Task: estimate the a test of r2SCAN+rVV10's magnetic order (no splitting calculated) result for K<sub>5</sub>CoO<sub>2</sub>Te (space group P4/mmm, no. 123).
Answer: average altermagnetic spin splitting (HSE06) 0.000 eV

Task: estimate the a test of r2SCAN's magnetic order (no splitting calculated) result for lithium manganese copper arsenide (LiMn<sub>2</sub>CuAs<sub>2</sub>) (space group P4/nmm, no. 129).
Answer: average altermagnetic spin splitting (HSE06) 0.000 eV

Q: What does a study of an altermagnet's splitting in HSE06 (with r2SCAN+U's k-mesh correction) give for MnFe<sub>2</sub>O<sub>2</sub>F<sub>4</sub> (space group P4<sub>2</sub>/mnm, no. 136) (remark: from a coarse k-mesh)?
A: The average altermagnetic spin splitting (HSE06) is 0.220 eV.

Q: What does a test of r2SCAN's magnetic order (no splitting calculated) give for monoclinic Li<sub>2</sub>MnO<sub>3</sub>?
A: The average altermagnetic spin splitting (HSE06) is 0.000 eV.

Task: estimate the a study of an altermagnet's splitting in HSE06 (with r2SCAN's k-mesh correction) result for lithium copper oxide (Li<sub>2</sub>CuO<sub>2</sub>) (space group C2/c, no. 15) (remark: from a coarse k-mesh).
Answer: average altermagnetic spin splitting (HSE06) 0.109 eV

Task: estimate the a test of r2SCAN+U's magnetic order (no splitting calculated) result for iron rhenium oxide (FeReO<sub>4</sub>) (space group I4<sub>1</sub>md, no. 109).
Answer: average altermagnetic spin splitting (HSE06) 0.000 eV

Task: estimate the a test of r2SCAN+U's magnetic order (no splitting calculated) result for calcium cobalt gallium oxide (Ca<sub>2</sub>CoGaO<sub>5</sub>) (space group P1, no. 1).
Answer: average altermagnetic spin splitting (HSE06) 0.000 eV

Task: estimate the a test of r2SCAN+U's magnetic order (no splitting calculated) result for Ca<sub>2</sub>MnSbO<sub>6</sub> (space group P2<sub>1</sub>/m, no. 11).
Answer: average altermagnetic spin splitting (HSE06) 0.000 eV

Q: What does a test of r2SCAN+U's magnetic order (no splitting calculated) give for CoMnTeO<sub>6</sub> (space group P4<sub>2</sub>nm, no. 102)?
A: The average altermagnetic spin splitting (HSE06) is 0.000 eV.

Task: estimate the a study of an altermagnet's splitting in HSE06 (with r2SCAN+U's k-mesh correction) result for distorted trirutile CrTa<sub>2</sub>O<sub>6</sub> (remark: from a coarse k-mesh).
Answer: average altermagnetic spin splitting (HSE06) 0.019 eV